Computed values

| Compound | Space group | System | Method | Remark | Result |
|---|---|---|---|---|---|
| tetragonal BaO2 | I4/mmm | (001) surface | r2SCAN+rVV10 | - | E_vac − E_CBM (semilocal DFT) 2.02 eV; ionization potential (semilocal DFT) 4.67 eV |
| platinum manganese(101) | P4/mmm | - | DFT (r2SCAN) | - | CO adsorption energy using the regularized-restored SCAN (r²SCAN) functional -1.50 eV; r2SCAN-calculated carbon adsorption energy ΔE_C 3.52 eV; E_ads(C) − E_ads(CO) (r²SCAN) 5.03 eV |
| RbBS3 | P2_1/c | - | r2SCAN+rVV10 | - | magnetic moment per atom 0.00 Bohr magnetons per atom |
| ordered ZnSe0.8S0.2 | I-4m2 | - | DFT (r2SCAN) | - | crystal density 5.08 g/cm^3; formation energy ΔEcp relative to the most competing phases 6 meV atom⁻¹; energy of cohesion 2.91 eV atom⁻¹ |
| rock salt magnesium sulfide | Fm-3m | Cu_Mg center | the study of a defect (r2SCAN, along one configuration coordinate) | - | defect luminescence FWHM at 300 K 0.46 eV; HR factor of the defect 21.9 |
| YV3O9 | C2/c | - | hybrid DFT (HSE06) | - | volume 18.5 Å^3/atom |
| SrGaGe | P6_3/mmc | - | r2SCAN+rVV10 | - | volume 24.5 Å^3/atom |
| HoPt2Si2 | P4/nmm | neutral Va_Ho center | DFT (r2SCAN) | 4f moments left out | ΔM_tot per vacancy 0.00 μ_B |
| Y3SnTe2 | C2/c | - | r2SCAN+rVV10 | - | shear modulus G 38 GPa; Young's modulus (Y) 94 GPa |
| CrTe5 | P2/m | - | r2SCAN+rVV10 | - | monolayer ionization potential 5.27 eV; vacuum level difference across the freestanding monolayer 0.00 eV; theoretical bulk-to-monolayer band-gap widening 0.00 eV; net magnetic moment per unit area of a freestanding monolayer 8.7 μB per nm²; E_exf per unit area 23.4 meV/Å^2 |
| CuAlSiSe4 | I-4 | - | r2SCAN+rVV10 | - | magnetic moment per atom 0.00 Bohr magnetons per atom |
| cubic scandium oxide | Ia-3 | - | r2SCAN+rVV10 | - | magnetic moment per atom 0.00 Bohr magnetons per atom |
| SiTeS | P21/c | - | the single-layer tool (HSE06, on r2SCAN+rVV10's structure) | - | Eg (HSE06, freestanding monolayer) 2.90 eV |
| MgIn2SnAs4(102) | I-42m | - | RPBE | - | non-dissociative NH3 adsorption energy with the RPBE functional -0.85 eV |
| kesterite copper zinc germanium sulfide | - | - | HSE06+D3 | - | formation energy per atom -0.58 eV atom⁻¹ |
| barium bromoiodide(112) | Pnma | - | r2SCAN+rVV10 | - | surface energy per unit area 0.38 J/m^2 |